Computed values

At the CCSD(T)//ωB97X-D3(BJ) level, the gas-phase dissociative electron attachment e⁻ + OsO3F2 → OsO2F2⁻ + O (remark: not checked against measurements; some of this molecule's thresholds have a large triples correction) shows a thermodynamic energy threshold E_thr at 0 K of 0.56 eV.
According to PBEsol on HSE06 geometries, the O_P–V_Ga complex in zinc blende GaP in F-43m (charge -1, spin 1/2, about C1 symmetry, nucleus: P with 3 Ga at 2.33 to 2.37 Å, with the most spin) has a spin density integrated over the atom's Voronoi cell of 0.300 electrons.
At the rev-vdW-DF2 level, solid In2(C7H16NO2)2(Me)4 (C7H16NO2 has SMILES COCCNCC(C)(C)[O-]) (P-1 molecular solid, 2 f.u. in each primitive cell, hypothetical packing borrowed from the analogous aluminum compound) shows a minimum intermolecular In–C distance of 4.03 Å.
At the DFT-PBEsol level, the P21/c monoclinic phase of Hf0.5Zr0.5O2 with Pr dopants at 12.5% of cation sites and charge-neutralizing O vacancies at 3.12% of sites (stress-free, Hf14Zr14Pr4O62 SQS supercell, one configuration) shows a mean static relative permittivity at constant strain of 19.9, a lowest principal low-frequency permittivity at constant strain, electronic plus ionic of 17.0, an intermediate principal low-frequency dielectric constant at constant strain, ionic plus electronic of 20.5 and a maximum principal value of the clamped static dielectric tensor (constant strain) of 22.2.
At the ωB97X-D3(BJ) level, gaseous Sb(SiMe3)Cl2 (name: dichloro(trimethylsilyl)antimony) shows a zero-point energy E_ZP of 3.125 eV.
At the hybrid DFT (HSE06) level, C on Si's site near the interface of nitrided SiO2 on the polar faces of 4H-SiC (0.7 Å into the 4H-SiC from interface 1, the Si face, (0001), of 4H-SiC against nitrided SiO2, at a site bonded to 3 C + 1 N) (remark: one site in one model; this method missed its lab check) shows an effective U for charge state +1 of 0.81 eV, an effective U for charge state 0 of 2.76 eV and an effective U for charge state -1 of 0.00 eV.
At the DFT (r2SCAN) level, iridium impurity atoms dissolved in Re in P63/mmc (remark: this method missed its lab check on differences between solutes) shows a Q_vac (equilibrium, from the most stable site) of 5.67 eV.
According to RPBE//rev-vdW-DF2, the reaction Co(acac)2(g) + 1/2 chd(g) → Co(s) + 9/2 C2H4(g) + 4 CO(g) (acac: acetylacetonate, chd: 1,3-cyclohexadiene) (remark: this method missed its lab check, putting depositions too far uphill) has a reaction energy from total electronic energies of 5.10 eV, a reaction free energy ΔG(T = 200 °C, p_i = 1 bar for each gas) of -0.92 eV, a reaction free energy ΔG(T = 300 °C, p_i = 1 bar for each gas) of -2.05 eV and a reaction free energy ΔG(T = 400 °C, p_i = 1 bar for each gas) of -3.17 eV.
At the hybrid DFT (HSE06) level, an O vacancy near the interface of ZrO2/SiO2 on Si(001) (2.8 Å into the amorphous ZrO2 from interface 3, the second interface of SiO2 with ZrO2, at a site bonded to 4 Zr, Fermi level at the VBM of Si, against O2 molecules) (remark: one site in one model; the defect moves or rebonds away from this site; a lower structure may be missing; not checked against measurements) shows a ΔE_f, charge state +2 of 4.47 eV.
According to DFT (r2SCAN), a Ga atom (bonded to 4 O; 3.39 Å from the defect) at interstitial H (charge -1; as H on metal; nearest metals Ga at 1.7 Å, In at 1.9 Å, Ga at 3.0 Å, Ga at 3.3 Å and In at 3.3 Å) in amorphous In-Ga mixed oxide with a molar In-to-Ga ratio of 1:2 (remark: not checked against measurements; a learned potential made the glass; usually not the lowest form at this charge; without the cell's charged background, about 0.2 eV higher per unit of positive charge; with the core hole its sign may differ) has an initial-state Ga 1s binding energy relative to the average for gallium in the defect-free film of -0.08 eV and a Ga 1s binding energy shift without final-state effects, relative to the same atom in the absence of the defect of -0.18 eV.
At the DFT (r2SCAN) level, diffusion of interstitial sodium in Al1 C1 Ti2 in P63/mmc shows a transition-state sodium magnetic moment of 0 Bohr magnetons, a defect relaxation volume in the saddle-point configuration of 18.7 Å3, a nearest sodium-aluminum distance at the transition state of 2.56 Å and a nearest sodium-titanium distance at the transition state of 2.71 Å.
According to ωB97M-V/SMD//B3LYP-D4, Si–H oxidation in SiH(SiH3)(OH)–H (Si model cluster) by HO2⁻(aq) (reactants plus 3 explicit H2O, etchant conc. 1 M, multistep oxidative route) (remark: this method missed its lab check; probably too high, as this functional overestimates saddles with a long O-O bond) has an effective activation Gibbs energy at 25 °C (maximum rise above the lowest preceding minimum, reactants included) of 60.9 kJ/mol, a log10 of the Eyring rate constant per bond (s⁻¹) at 25 °C and 1 M etchant of 2.1 and a base-10 logarithm of the second-order rate constant per bond in L/(mol·s) from the Eyring equation at 25 °C and infinite dilution of 3.5.